Computed values

1. Ni6Ir15Pt4Ga2 (0 0 1) in C2/m, slab: large: DFT-r2SCAN meta-GGA (r2SCAN) adsorption energy for *H -0.24 eV, meta-GGA (r2SCAN) adsorption energy for *O 1.27 eV, r²SCAN adsorption energy difference ΔE_H* − ΔE_O* -1.52 eV
2. MnAl2B (0 0 1) in Pmmn, slab: large: DFT-r2SCAN meta-GGA (r2SCAN) adsorption energy for *H 0.01 eV, meta-GGA (r2SCAN) adsorption energy for *N -1.34 eV, r²SCAN adsorption energy difference ΔE_H* − ΔE_N* 1.35 eV
3. Ti3NbIn2N2 in P3m1, (0001) surface: DFT-r2SCAN meta-GGA (r2SCAN) adsorption energy for *H -1.30 eV
4. NbGa3 (1 1 2) in I4/mmm: DFT-r2SCAN meta-GGA (r2SCAN) adsorption energy for *H -0.30 eV
5. SrCuSi in P213, (210) surface: DFT-r2SCAN meta-GGA (r2SCAN) adsorption energy for *H -0.59 eV
6. Ni2Pt3Au2 (0 0 1) in I4/mmm, slab: large: DFT-r2SCAN meta-GGA (r2SCAN) adsorption energy for *H -0.05 eV, CO adsorption energy using the regularized-restored SCAN (r²SCAN) functional -0.62 eV, ΔE(H*) − ΔE(CO*) computed with r2SCAN 0.57 eV
7. Mg2CuZn3 in R-3m, slab: large: DFT-r2SCAN meta-GGA (r2SCAN) adsorption energy for *H -0.20 eV, CH3 adsorption energy using the regularized-restored SCAN (r²SCAN) functional 0.69 eV, ΔE(H*) − ΔE(CH3*) computed with r2SCAN -0.89 eV
8. CuNi2Se6 (0 1 0) in Pnnm: DFT-r2SCAN meta-GGA (r2SCAN) adsorption energy for *H 0.21 eV, CO adsorption energy using the regularized-restored SCAN (r²SCAN) functional -0.70 eV, ΔE(H*) − ΔE(CO*) computed with r2SCAN 0.92 eV
9. YMnGe (1 0 1) in Pnma: DFT-r2SCAN meta-GGA (r2SCAN) adsorption energy for *H -1.09 eV, meta-GGA (r2SCAN) adsorption energy for *N -2.34 eV, r²SCAN adsorption energy difference ΔE_H* − ΔE_N* 1.25 eV
10. Hf5Te4 in I4/m, (110) surface: DFT-r2SCAN meta-GGA (r2SCAN) adsorption energy for *H -0.46 eV, meta-GGA (r2SCAN) adsorption energy for *N -0.86 eV, r²SCAN adsorption energy difference ΔE_H* − ΔE_N* 0.40 eV
11. CoNi2Ga3 (10-12) in P-3m1, slab: large: DFT-r2SCAN meta-GGA (r2SCAN) adsorption energy for *H -0.24 eV, CH3 adsorption energy using the regularized-restored SCAN (r²SCAN) functional 0.93 eV, ΔE(H*) − ΔE(CH3*) computed with r2SCAN -1.16 eV
12. FeCo3Si8 (1 1 1) in Pm-3m, slab: large: DFT-r2SCAN meta-GGA (r2SCAN) adsorption energy for *H -0.61 eV
13. V3Mo3Te2Se10 (0001) in P31m, slab: large: DFT-r2SCAN meta-GGA (r2SCAN) adsorption energy for *H 0.02 eV, OOH adsorption energy using the regularized-restored SCAN (r²SCAN) functional 4.41 eV, ΔE(H*) − ΔE(OOH*) computed with r2SCAN -4.39 eV
14. Ni2AlSi2 in P-3m1, (0001) surface, slab: large: DFT-r2SCAN meta-GGA (r2SCAN) adsorption energy for *H -0.69 eV, CH3 adsorption energy using the regularized-restored SCAN (r²SCAN) functional -0.48 eV, ΔE(H*) − ΔE(CH3*) computed with r2SCAN -0.21 eV
15. HfPt7Cu (0001) in P312, slab: large: DFT-r2SCAN meta-GGA (r2SCAN) adsorption energy for *H -0.34 eV, OH adsorption energy using the regularized-restored SCAN (r²SCAN) functional 0.91 eV, ΔE(H*) − ΔE(OH*) computed with r2SCAN -1.25 eV
16. Ti2AlSi3 (0 0 1) in Amm2, slab: large: DFT-r2SCAN meta-GGA (r2SCAN) adsorption energy for *H 0.23 eV
17. GaIr2O6 (10-10) in P321: DFT-r2SCAN meta-GGA (r2SCAN) adsorption energy for *H -1.42 eV, CH3 adsorption energy using the regularized-restored SCAN (r²SCAN) functional -0.10 eV, ΔE(H*) − ΔE(CH3*) computed with r2SCAN -1.32 eV
18. HfZrC2 (10-14) in R-3m, slab: large: DFT-r2SCAN meta-GGA (r2SCAN) adsorption energy for *H -0.60 eV
19. Cu15O8 in R-3m, (10-11) surface, slab: large: DFT-r2SCAN meta-GGA (r2SCAN) adsorption energy for *H -0.60 eV, meta-GGA (r2SCAN) adsorption energy for *S -0.52 eV, r²SCAN adsorption energy difference ΔE_H* − ΔE_S* -0.08 eV
20. Pt2CuGa (1 1 1) in P4/mmm, slab: large: DFT-r2SCAN meta-GGA (r2SCAN) adsorption energy for *H -0.62 eV, meta-GGA (r2SCAN) adsorption energy for *S -1.22 eV, r²SCAN adsorption energy difference ΔE_H* − ΔE_S* 0.60 eV
21. PtCu8 (3 0 1) in I4/mmm, slab: large: DFT-r2SCAN meta-GGA (r2SCAN) adsorption energy for *H -0.42 eV, meta-GGA (r2SCAN) adsorption energy for *S -1.20 eV, r²SCAN adsorption energy difference ΔE_H* − ΔE_S* 0.77 eV
22. HfTi3N4 in Pm-3m, (100) surface, slab: large: DFT-r2SCAN meta-GGA (r2SCAN) adsorption energy for *H -0.32 eV
23. Yb2NiZnSn2 (0 1 1) in Pmc2_1: DFT-r2SCAN meta-GGA (r2SCAN) adsorption energy for *H -0.78 eV, NH2 adsorption energy using the regularized-restored SCAN (r²SCAN) functional -1.19 eV, ΔE(H*) − ΔE(NH2*) computed with r2SCAN 0.41 eV
24. Cu3Ga4Se8 in P-4: DFT-r2SCAN meta-GGA (r2SCAN) adsorption energy for *H -0.67 eV, OH adsorption energy using the regularized-restored SCAN (r²SCAN) functional 0.28 eV, ΔE(H*) − ΔE(OH*) computed with r2SCAN -0.96 eV
25. Li12Ag12Cu10Te3I32 (0 0 1) in P2, slab: large: DFT-r2SCAN meta-GGA (r2SCAN) adsorption energy for *H 1.05 eV, CO adsorption energy using the regularized-restored SCAN (r²SCAN) functional -0.92 eV, ΔE(H*) − ΔE(CO*) computed with r2SCAN 1.97 eV
26. NiAs-type PtSb in P63/mmc, slab: large: DFT-r2SCAN meta-GGA (r2SCAN) adsorption energy for *H -0.06 eV
27. Ni2Ga2Ge (0001) in P-3m1, slab: large: DFT-r2SCAN meta-GGA (r2SCAN) adsorption energy for *H -0.30 eV
28. MgMo9Zn7Al18Ge in P1, (100) surface: DFT-r2SCAN meta-GGA (r2SCAN) adsorption energy for *H -0.77 eV, meta-GGA (r2SCAN) adsorption energy for *N -1.70 eV, r²SCAN adsorption energy difference ΔE_H* − ΔE_N* 0.93 eV
29. Nb2In5 in P4/mbm, slab: large: DFT-r2SCAN meta-GGA (r2SCAN) adsorption energy for *H -0.29 eV, meta-GGA (r2SCAN) adsorption energy for *N -0.52 eV, r²SCAN adsorption energy difference ΔE_H* − ΔE_N* 0.23 eV
30. Ti4GeN2 (1 3 0) in Cmcm: DFT-r2SCAN meta-GGA (r2SCAN) adsorption energy for *H -1.33 eV
31. NiIrSi4 in P4/mmm, (101) surface, slab: large: DFT-r2SCAN meta-GGA (r2SCAN) adsorption energy for *H -0.13 eV
32. NiCu2Au5 (1 1 2) in P4/mmm, slab: large: DFT-r2SCAN meta-GGA (r2SCAN) adsorption energy for *H -0.28 eV, meta-GGA (r2SCAN) adsorption energy for *S -1.33 eV, r²SCAN adsorption energy difference ΔE_H* − ΔE_S* 1.05 eV